Computed values

Task: estimate the r2SCAN meta-GGA result for antimony(III) oxide [P63mc] (at 12 GPa).
Answer: median of the energy distribution of optical transitions 5.186 eV

Q: What does HSE06+BSE give for MgZn3Se2Te2 [Cmm2]?
A: The median of the energy distribution of optical transitions is 4.811 eV.

Task: estimate the r2SCAN meta-GGA result for Ca1 F6 Ni1 [R-3] (biaxial ε∥ = +1.2%, (11-20) plane).
Answer: median of the energy distribution of optical transitions 5.245 eV, strain energy per atom 0.251 meV per atom and average in-plane normal stress (+ tensile, − compressive) 0.677 GPa

Q: What does DFT (PBEsol) give for Ruddlesden–Popper K3Cd2F7 [I4/mmm]?
A: The median of the energy distribution of optical transitions is 12.81 eV.

Task: estimate the r2SCAN meta-GGA result for Hf3 O9 Pb2 Sn1 [Cmmm] (remark: doubtful: two programs disagree under PBEsol).
Answer: median of the energy distribution of optical transitions 6.342 eV

Q: What does DFT (PBEsol) give for cesium hexafluoroscandate [Fm-3m] (remark: doubtful: two programs disagree under PBEsol)?
A: The median of the energy distribution of optical transitions is 12.94 eV.

Task: estimate the r2SCAN meta-GGA result for Al1 Ga2 N2 P1 [Imm2] ((010) in-plane biaxial strain of +1%, no out-of-plane cell relaxation).
Answer: median of the energy distribution of optical transitions 6.232 eV, strain energy per atom 2.776 meV per atom and average in-plane normal stress (+ tensile, − compressive) 3.272 GPa

Q: What does r2SCAN meta-GGA give for In4AlP4Sb [Imm2] (+3% biaxial strain in the (001) plane)?
A: The median of the energy distribution of optical transitions is 4.125 eV, the strain energy per atom is 12.80 meV per atom and the average in-plane normal stress (+ tensile, − compressive) is 2.542 GPa.

Q: What does r2SCAN+D3(BJ) give for skippenite (Bi2Se2Te) (+3.6% axial strain along [0001] at fixed cross-section)?
A: The median of the energy distribution of optical transitions is 2.595 eV, the strain energy per atom is 3.509 meV per atom and the uniaxial stress (+ tensile, − compressive) is 0.952 GPa.

Task: estimate the r2SCAN+D3(BJ) result for B1 Br1 H5 N1 [Cmc21] (lattice fixed to that of BNH5Cl).
Answer: median of the energy distribution of optical transitions 10.08 eV

Q: What does G0W0+BSE give for Li2BaSiO4 [I-42m] (+2% biaxial strain in the (100) plane)?
A: The median of the energy distribution of optical transitions is 10.61 eV.

Q: What does DFT (PBEsol) give for Bi1 Hf2 K1 O6 [R3]?
A: The median of the energy distribution of optical transitions is 6.658 eV and the hole conductivity effective mass (directional harmonic mean) is 2.148 m_e.